First-principles data

| formula | space group | theory | net spin moment [Bohr magnetons per atom] |
|---|---|---|---|
| C2 Mg3 N10 Zr9 | P-3m1 | DFT-PBEsol | 0.00 |
| Ac1 O6 Ta2 | P4/mmm | DFT-r2SCAN | 0.00 |
| As1 Ge2 Sb1 Se2 | P3m1 | DFT-r2SCAN | 0.00 |
| RbGaP2 | P21 | DFT-r2SCAN | 0.00 |
| CaC2-type BaC2 | - | rev-vdW-DF2 | 0.00 |
| B2 Fe1 O12 P3 | C2 | r²SCAN+U | 0.00 |
| MgSnSbAs | I212121 | DFT-r2SCAN | 0.00 |
| Fe2 Mn1 Rh3 | P-3m1 | DFT-r2SCAN | 2.31 |
| As4 Ba3 Li4 | Immm | DFT-r2SCAN | 0.00 |
| ScHO | F-43m | DFT-r2SCAN | 0.00 |
| O2 Pb1 Pd1 | I4/mmm | DFT-r2SCAN | 0.00 |
| Fe2Pt2O7 | P-1 | r²SCAN+U | 0.00 |